At the r2SCAN+rVV10 level, GaMe3 adsorbed on GaN(10-10), with one F on each top Ga and one H on each top N (coverage 1.01 per nm², intact) (remark: at best metastable, as a reacted form is lower in r2SCAN+rVV10) shows a length of the shortest adsorbate-to-surface Ga-F bond of 2.29 Å and a largest Ga-C bond length change upon adsorption of 0.018 Å.